Q: What does a symmetry test for polarity (on r2SCAN+rVV10's structure) give for rhombohedral sodium stannate trihydrate (R-3)?
A: The theoretical polarization switching field is 0.0 MV/cm.

Task: estimate the a switching path (energies and Berry phases in r2SCAN+rVV10) result for orthorhombic H3PO2 (Cmc21).
Answer: theoretical polarization switching field 5.2 MV/cm

Q: What does a switching path (energies and Berry phases in r2SCAN+rVV10) give for ice XI (water)?
A: The theoretical polarization switching field is 107.1 MV/cm.

Q: What does a switching path (energies and Berry phases in r2SCAN+rVV10) give for orthorhombic Nb10O23I4 (Cmm2)?
A: The theoretical polarization switching field is 22.1 MV/cm.

Q: What does a switching path (energies and Berry phases in r2SCAN) give for CsPbF3 (R3c)?
A: The theoretical polarization switching field is 26.0 MV/cm.

Q: What does a symmetry test for polarity (on r2SCAN+rVV10's structure) give for monoclinic TlSbSe2 (P21/m)?
A: The theoretical polarization switching field is 0.0 MV/cm.

Task: estimate the a symmetry test for polarity (on r2SCAN+rVV10's structure) result for monoclinic Cs2HAsO4·2H2O (P21/c).
Answer: theoretical polarization switching field 0.0 MV/cm

Task: estimate the a symmetry test for polarity (on r2SCAN+rVV10's structure) result for beta-PbO (Pbcm).
Answer: theoretical polarization switching field 0.0 MV/cm